compound; symmetry; case; method; valence band maximum below the vacuum level [eV]
SrCuSF; P4/nmm, tetragonal; (100) face, 13.6 Å film; HSE06 hybrid DFT; 4.44